[MEAM (force field)] rock-salt titanium nitride, +0.5% (110) biaxial strain: energy relative to the unstrained cell = 0.893 meV/atom, mean in-plane stress, positive in tension = 2.957 GPa
[PET-OMAD-S (machine-learned potential)] L12 YPt₃, -1% (001) biaxial strain: energy relative to the unstrained cell = 2.624 meV/atom, mean in-plane stress, positive in tension = -2.611 GPa
[SevenNet-l3i5 (machine-learned potential)] NiAs-type SnCu (P6₃/mmc, #194), -2.4% (0001) biaxial strain: energy relative to the unstrained cell = 7.261 meV/atom, mean in-plane stress, positive in tension = -2.476 GPa
[PET-OMat-S (machine-learned potential)] InBN₂ (P4̄m2, #115), -2% (001) biaxial strain: energy relative to the unstrained cell = 8.612 meV/atom, mean in-plane stress, positive in tension = -6.910 GPa
[PBEsol+U] BeZn₂S₂Se (P3m1, #156), -1.5% (0001) biaxial strain: energy relative to the unstrained cell = 4.664 meV/atom, mean in-plane stress, positive in tension = -2.370 GPa
[DFT (PBEsol)] AlBNP (P3m1, #156), under biaxial strain of +2.4% in the (0001) plane, other dimensions fixed: energy relative to the unstrained cell = 17.37 meV/atom, mean in-plane stress, positive in tension = 9.765 GPa
[GFN1-xTB (tight binding)] boron nitride (Fmm2, #42), +1% (010) biaxial strain: energy relative to the unstrained cell = 6.032 meV/atom, mean in-plane stress, positive in tension = 10.16 GPa
[PET-MAD-S 1.6+D3(BJ) (machine-learned potential)] wurtzite AlN (P63mc), -2.25% biaxial strain in the (0001) plane: energy relative to the unstrained cell = 15.72 meV/atom, mean in-plane stress, positive in tension = -11.34 GPa
[vdW-DF-cx] zinc-blende cadmium selenide, -1.6% (001) biaxial strain: energy relative to the unstrained cell = 1.970 meV/atom, mean in-plane stress, positive in tension = -0.634 GPa
[SevenNet-0 (machine-learned potential)] CdO (Fm-3m), +0.75% biaxial strain in the (111) plane: energy relative to the unstrained cell = 0.904 meV/atom, mean in-plane stress, positive in tension = 1.406 GPa
[Stillinger-Weber (force field)] wurtzite gallium nitride (P6₃mc, #186), +1.6% (112̄0) biaxial strain: energy relative to the unstrained cell = 7.027 meV/atom, mean in-plane stress, positive in tension = 6.052 GPa
[CHGNet 0.3.0 (machine-learned potential)] LaCo₂B₂ (I4/mmm, #139), under uniaxial strain of +1% in the [001] direction: energy relative to the unstrained cell = 0.537 meV/atom, uniaxial stress, positive in tension = 1.254 GPa
[r2SCAN meta-GGA] zinc-blende aluminum arsenide, under biaxial strain of -2.25% in the (001) plane, other dimensions fixed: energy relative to the unstrained cell = 13.26 meV/atom, mean in-plane stress, positive in tension = -4.292 GPa
[SevenNet-0 (machine-learned potential)] AlSb (F-43m), +3% uniaxial strain along [110], other dimensions held: energy relative to the unstrained cell = 6.012 meV/atom, uniaxial stress, positive in tension = 2.086 GPa
[DFT-LDA] ferroelectric sodium nitrite, -0.5% (010) biaxial strain: energy relative to the unstrained cell = 0.126 meV/atom, mean in-plane stress, positive in tension = -0.343 GPa
[SevenNet-l3i5 (machine-learned potential)] ScAlN2 (P3m1), +2.4% biaxial strain in the (0001) plane: energy relative to the unstrained cell = 9.313 meV/atom, mean in-plane stress, positive in tension = 4.425 GPa
[PET-OMat-S (machine-learned potential)] BeHgS₂ (R3m, #160), under uniaxial strain of +2.4% in the [0001] direction: energy relative to the unstrained cell = 4.444 meV/atom, uniaxial stress, positive in tension = 2.988 GPa
[DFT (PBEsol)] rutile tin dioxide (P4₂/mnm, #136), under uniaxial strain of +1% in the [001] direction: energy relative to the unstrained cell = 1.073 meV/atom, uniaxial stress, positive in tension = 2.894 GPa
[spline MEAM (force field)] body-centered cubic tantalum, +0.5% (001) biaxial strain: energy relative to the unstrained cell = 0.759 meV/atom, mean in-plane stress, positive in tension = 1.302 GPa
[PBE+D3] BaMg₂Sb₂ (P3̄m1, #164), -1.6% (0001) biaxial strain: energy relative to the unstrained cell = 4.363 meV/atom, mean in-plane stress, positive in tension = -1.385 GPa
[PET-OMat-S (machine-learned potential)] zinc silicon nitride (R3̄m, #166), +2% (112̄0) biaxial strain: energy relative to the unstrained cell = 9.884 meV/atom, mean in-plane stress, positive in tension = 8.785 GPa
[PBE+D3] rock-salt CaS (Fm-3m), +0.8% biaxial strain in the (111) plane: energy relative to the unstrained cell = 0.950 meV/atom, mean in-plane stress, positive in tension = 0.885 GPa
[SCAN] rutile germanium dioxide, -3.6% (001) biaxial strain: energy relative to the unstrained cell = 37.49 meV/atom, mean in-plane stress, positive in tension = -18.14 GPa
[DFT (PBE)] magnesium germanium nitride (R3m, #160), -0.75% (0001) biaxial strain: energy relative to the unstrained cell = 1.437 meV/atom, mean in-plane stress, positive in tension = -2.401 GPa